Calculated properties

Compound & Symmetry & System & Functional & net spin within the atom's Voronoi cell [electrons] \\
\hline
monoclinic HfO2 & P2_1/c & Al-Li pair (Al_Hf–Li_i), charge +1, spin 1/2, about C1 symmetry, nucleus: Hf with 7 O at 2.05 to 2.23 Å, 2.2 Å from the atom with the most spin & DD-PBE0 on HSE06 geometries & -0.015 \\